First-principles data

Within r²SCAN, an a-Al₀.₅P₀.₅O₁.₄₅N₀.₃₆/InGaAs₂ gate stack (remark: a learned potential made the glass; this method failed its lab check) is found to have an insulator density of 2.323 g/cc and a high-frequency dielectric constant of the insulator of 2.396.
Co₂Si(001) on a BaMgF₄(010) substrate was studied in r2SCAN+rVV10, where its shortest nearest-neighbor distance across the interface equals 2.11 Å and its interface dipole (ID) equals 0.90 eV.
Within r2SCAN+rVV10, Pm-3m Sc3InN(100) on I41/amd MoB(001) is found to have an interface separation energy of 4.09 J m-2, a shortest nearest-neighbor distance across the interface of 2.27 Å and a work function difference (film minus the substrate) of -1.30 eV.
Within HSE06, the CuBr(110)/ZnSnP₂(110) heterointerface (remark: not checked against measurements) is found to have a valence band offset (film relative to the substrate) of -0.08 eV and a conduction band offset (film relative to the substrate) of 0.38 eV.
MnGa(101) on a Ta₂AlC(0001) substrate was studied in r2SCAN+rVV10, where its interface separation energy equals 4.14 J m-2, its shortest nearest-neighbor distance across the interface equals 2.62 Å and its work function difference (film minus the substrate) equals -0.52 eV.
F-43m AlP(110) on P-4m2 CdZnTe2(100) [zincblende (110)] was studied in r2SCAN+rVV10 with HSE06 band edges, where its valence band offset (film relative to the substrate) equals -0.79 eV and its conduction band offset (film relative to the substrate) equals -0.06 eV.
Within r2SCAN+rVV10, cubic C(100) on a CaGa₂As₂(101̄4) substrate is found to have an interface separation energy of 1.46 J m-2, a shortest nearest-neighbor distance across the interface of 1.97 Å and an interface dipole (ID) of 1.92 eV.
Within HSE06 with spin–orbit coupling, the AlSb/In₀.₀₆₂₅Ga₀.₉₃₇₅Sb heterojunction grown on GaAs₀.₁₈₇₅Sb₀.₈₁₂₅(001) is found to have a conduction band offset (second layer relative to the first layer) of -0.281 eV, a valence band offset (first layer relative to the second layer) of -0.476 eV, a computed energy gap of the first layer of 1.316 eV and a computed energy gap of the second layer of 0.559 eV.
an a-Nb₀.₉Zr₀.₁O₂.₄₅/GaN gate stack was studied in r2SCAN with hybrid band edges (remark: a learned potential made the glass; this method failed a lab check: barrier for electrons), where its conduction-band offset ΔE_c (barrier for electrons) equals 0.848 eV.
the In₀.₅₆₂₅Al₀.₄₃₇₅As₀.₅Sb₀.₅/AlSb heterojunction grown on GaP₀.₀₆₂₅Sb₀.₉₃₇₅(001) was studied in HSE06 with spin–orbit coupling, where its conduction band offset (second layer relative to the first layer) equals 0.514 eV, its valence band offset (first layer relative to the second layer) equals -0.047 eV, its computed energy gap of the first layer equals 0.922 eV and its computed energy gap of the second layer equals 1.389 eV.
a vertical HfSe₃/GaSe heterostructure of monolayers was studied in r2SCAN+rVV10 with HSE06 band edges, where its conduction band offset (top layer relative to the bottom layer) equals -1.294 eV.
Sn(100) deposited on LiYF₄(101) was studied in r2SCAN+rVV10 (remark: this method failed a lab check: a work of adhesion's change between two substrates), where its work of interfacial separation per unit area equals 0.29 J m-2, its work of adhesion W_ad (at most 2γ_metal) equals 0.29 J m-2 and its contact angle equals 120 deg.
Within r2SCAN+rVV10, Cs₂PtCl₆(100) on a MgCN₂(011̄2) substrate is found to have an interface separation energy of 0.19 J m-2, a shortest nearest-neighbor distance across the interface of 3.08 Å and an interface dipole (ID) of -0.37 eV.
Within HSE06, Sn in place of Si at the interface of NiSi2(110) on Si(110) (1.59×10¹⁴ per cm²) (remark: an idealized interface; the same calculation in r2SCAN failed its lab check) is found to have an energy with respect to the main interfacial site when replacing Si in the silicon interior of 0.21 eV, a dopant energy on the Si lattice site in the third Si atomic layer from the interface, relative to the primary interface site of 0.19 eV, an E(Si site, 1st atomic layer of Si) − E(main interface site) of 0.00 eV, an energy on the Si site in the first atomic layer of NiSi₂ relative to the main interface site of 0.07 eV and an energy for Si-site substitution in the NiSi₂ interior with respect to the main interfacial site of 0.74 eV.
Within r2SCAN with HSE06 band edges, ZrNi₂Si₂ deposited on Si(111) (remark: this method failed its lab check) is found to have a Φ_Bn of 0.49 eV and a Φ_Bp of 0.63 eV.
Mg₃P₂(110) on a CuAlSe₂(101) substrate was studied in r2SCAN+rVV10, where its interface separation energy equals 1.13 J m-2, its shortest nearest-neighbor distance across the interface equals 2.24 Å and its interface dipole (ID) equals -0.51 eV.
Within r2SCAN+rVV10 with HSE06 band edges, hexagonal GaN(101̄0) with a PtSi(100) overlayer (remark: this method failed a lab check: a barrier's change between two metals on one substrate) is found to have a Φ_Bn of 1.30 eV and a Φ_Bp of 1.90 eV. In the lab, PtSi on GaN shows a Schottky barrier for electrons of 0.87 eV (n-type, polycrystalline silicide contact).
Within r2SCAN+rVV10, I4/mmm Sr2TiO4(001) on Fm-3m BaO(100) is found to have an interface separation energy of 1.41 J m-2, a shortest nearest-neighbor distance across the interface of 2.57 Å and an interface dipole (ID) of 0.04 eV.
Within r2SCAN+rVV10, CuAu₃(110) on an AlF₃(101̄4) substrate is found to have a shortest nearest-neighbor distance across the interface of 1.95 Å and an interface dipole (ID) of -1.55 eV.
the Sb₂Se₃(100)/PbZrO₃(100) heterointerface was studied in r2SCAN+rVV10 with HSE06 band edges, where its valence band offset (film relative to the substrate) equals 0.68 eV and its conduction band offset (film relative to the substrate) equals -1.52 eV.
amorphous SiO2/largely crystalline HfO2 with an oxide layer of 75% Lu and 25% Be was studied in r2SCAN with HSE06's opening (remark: a learned potential made the glass), where its computed slab band-gap energy equals 5.041 eV.
C2/m AlNbO4(20-1) on P31c Si3N4(10-10) was studied in r2SCAN+rVV10, where its interface separation energy equals 2.30 J m-2, its shortest nearest-neighbor distance across the interface equals 1.59 Å and its interface dipole (ID) equals -0.79 eV.
the Hg₀.₆₈₇₅Mg₀.₃₁₂₅Se/Hg₀.₂₅Cd₀.₇₅S₀.₁₂₅Se₀.₈₇₅ heterojunction grown on GaSb(001) was studied in HSE06 with spin–orbit coupling, where its conduction band offset (second layer relative to the first layer) equals 0.175 eV, its valence band offset (first layer relative to the second layer) equals 0.088 eV, its computed energy gap of the first layer equals 0.707 eV and its computed energy gap of the second layer equals 0.970 eV.
Within r2SCAN+rVV10, the Ni(111)/ML PbI₂ junction is found to have a work of separation without relaxation of 0.601 J m-2, a sheet-to-surface distance of 2.539 Å, a WF of the contact of 4.828 eV and a vacuum level change (sheet-covered minus bare surface) of -0.932 eV.